DFT results

According to r²SCAN, RuRh (P-6m2) has a plasma frequency of 7.73 eV, a rms Fermi velocity of 5.46 ×10⁵ m/s, a resistivity times mean free path of 4.86 ×10⁻¹⁶ Ω m², a lowest plasma frequency of 7.16 eV, a highest plasma frequency of 8.00 eV and a resistivity times mean free path along best axis of 4.70 ×10⁻¹⁶ Ω m².
At the r²SCAN level, BiRuO4 (P21/c) shows an electron density of states mass of 2.5 m_e, an effective density of conduction states at 300 K of 9.9e+19 per cm³, a distance to the next conduction band of its spin of 0.00 eV, a hole mass of 2.4 m_e, a hole density of states mass of 5.2 m_e and an effective density of valence states at 300 K of 3e+20 per cm³.
At the r²SCAN level, Ni5Rh4Zn (C2/m) shows a net moment of 0.7 μB/atom.
According to r²SCAN, NbIrCuAl (F-43m) has a nearest neighbours (Ir–Al) of 2.67 Å, a nearest neighbours (Nb–Cu) of 2.67 Å and a nearest neighbours (Nb–Ir) of 2.67 Å.
According to r²SCAN, ScAuSb2 (Cm) has an electrons per atom (filled shells, Sc 3d) of 1.9, a band centre from the Fermi level (filled shells, Sc 3d) of -2.06 eV, an electrons per atom (filled shells, Au 5d) of 9.6, a band centre from the Fermi level (filled shells, Au 5d) of -4.91 eV, an electrons per atom (filled shells, Sb 5s) of 1.7 and a band centre from the Fermi level (filled shells, Sb 5s) of -9.32 eV.
At the r²SCAN level, Zr2RhZn2In6 (P4/mmm) shows a resistivity times mean free path along worst axis of 23.2 ×10⁻¹⁶ Ω m².
According to r²SCAN, trimagnesium diphosphide (Mg3P2) (R-3c) has an electrons per atom (filled shells, P 3p) of 5.1 and a band centre from the valence band top (filled shells, P 3p) of -2.01 eV.
At the r²SCAN+rVV10 level, K3Pu3GeS8 (R-3m) shows a mean electron mass of 15.00 m_e.